| Crystal | Space group | Method | Result |
|---|---|---|---|
| Sr3BaO4 | Pm-3m | r2SCAN | E_form -2.88 eV/atom |
| Hf₂ZrTi₃N₆ | C2/m | HSE06 | average volume per atom 10.5 Å³/atom |
| BaLu₂Se₄ | Fd-3m | AM05 | calculated smallest direct gap 2.354 eV |
| Ta₃Mo | Immm | PBEsol | dimensionless electron–phonon coupling λel-ph 0.550; mean free path le of conduction electrons at 300 K 6.337 nm |